* Fe2Mn (space group C2/m), +1.5% uniaxial strain along [010]: PET-OMat-S (machine-learned potential) energy difference ΔE with respect to the unstrained lattice 0.207 meV/atom, applied uniaxial stress (σ > 0 for tension) 0.616 GPa
* ZrSnSe2S2 (space group P-4), (110)-plane biaxial strain: +2.4%, cell clamped out of plane: r²SCAN energy difference ΔE with respect to the unstrained lattice 3.404 meV/atom, half-trace of the in-plane stress tensor (compression negative) 0.761 GPa
* CuInSi2O6 (space group R3), (0001)-plane biaxial strain: +1%, cell clamped out of plane: PBEsol energy difference ΔE with respect to the unstrained lattice 2.839 meV/atom, half-trace of the in-plane stress tensor (compression negative) 5.075 GPa
* Mg2PbCl6 (space group P-31m), (0001)-plane biaxial strain: +3%, cell clamped out of plane: PBEsol energy difference ΔE with respect to the unstrained lattice 11.59 meV/atom, half-trace of the in-plane stress tensor (compression negative) 2.499 GPa
* Ge4SeTe3 (space group Cm), (001) plane strained biaxially by -3.6%: r²SCAN energy difference ΔE with respect to the unstrained lattice 10.71 meV/atom, half-trace of the in-plane stress tensor (compression negative) -0.884 GPa
* CsCl-type RhIn (space group Pm-3m), (001) plane strained biaxially by -1.5%: PET-OMAD-S (machine-learned potential) (remark: doubtful: a reported test of magnetic order or of stability may not show what is said of it) energy difference ΔE with respect to the unstrained lattice -1.084 meV/atom
* LaAgW2O8 (space group I-4), +1.5% uniaxial strain along [110]: r²SCAN energy difference ΔE with respect to the unstrained lattice 0.720 meV/atom, applied uniaxial stress (σ > 0 for tension) 1.226 GPa
* Y3CuSe6 (space group P-1), +1% uniaxial strain parallel to [001]: PET-MAD-S 1.6 (machine-learned potential) energy difference ΔE with respect to the unstrained lattice 0.432 meV/atom, applied uniaxial stress (σ > 0 for tension) 0.549 GPa
* B5N3As2 (space group Cm), -1% biaxial strain in the (001) plane: GFN1-xTB (tight binding) energy difference ΔE with respect to the unstrained lattice 2.988 meV/atom, half-trace of the in-plane stress tensor (compression negative) -5.643 GPa
* KAg2PCl6 (space group R3), +1% biaxial strain in the (0001) plane: PBEsol energy difference ΔE with respect to the unstrained lattice 0.339 meV/atom, half-trace of the in-plane stress tensor (compression negative) 0.198 GPa
* chalcopyrite CdGeAs2 (space group I-42d), -2.4% biaxial strain in the (100) plane: PBEsol energy difference ΔE with respect to the unstrained lattice 7.785 meV/atom, half-trace of the in-plane stress tensor (compression negative) -2.084 GPa
* Pr2Zr2O5S2 (space group I4/mmm), +3% biaxial strain in the (001) plane, other dimensions held: PET-OMat-S (machine-learned potential) energy difference ΔE with respect to the unstrained lattice 26.43 meV/atom, half-trace of the in-plane stress tensor (compression negative) 7.382 GPa
* Cu4Al (space group P213), (001) plane strained biaxially by +2%: PET-OMat-S (machine-learned potential) energy difference ΔE with respect to the unstrained lattice 4.272 meV/atom, half-trace of the in-plane stress tensor (compression negative) 2.701 GPa
* Zr4NiPt3Ge4 (space group Pm), +3% uniaxial strain along [010]: PET-OMAD-S (machine-learned potential) energy difference ΔE with respect to the unstrained lattice 6.903 meV/atom, applied uniaxial stress (σ > 0 for tension) 4.379 GPa
* NdPt2SiGe (space group I4mm), under +1.2% shear between [001] and [100]: PET-OMat-S (machine-learned potential) energy difference ΔE with respect to the unstrained lattice 0.541 meV/atom, shearing stress 0.760 GPa
* Hf5MoCo4 (space group P4/mmm), under +1.5% shear between [100] and [001]: CHGNet 0.3.0 (machine-learned potential) energy difference ΔE with respect to the unstrained lattice 0.153 meV/atom, shearing stress 0.189 GPa